Simulation summary

At the DFT (r2SCAN) level, monoclinic Co2Pt5RuSi8 (space group Cm) (remark: doubtful: it includes the strain energy of another functional's geometry) shows a formation energy of -0.65 eV/atom.